First-principles data

## Tl2HSBr, (100) film, about 12 Å thick (on the ordered crystal's own axes)
PBEsol results
VBM depth below vacuum: 4.88 eV